SrAg2Ga (No. 166) by MS2 (remark: doubtful) => density of states within about 0.4 eV of the Fermi level 0.451 states/eV per atom
WMoGe2Si2 (No. 38), neutral W-on-Mo antisite defect (W_{Mo}), 36-atom cell, from the pure elements by GGA-PBEsol (remark: doubtful: it includes the strain energy of another functional's geometry) => formation energy 0.56 eV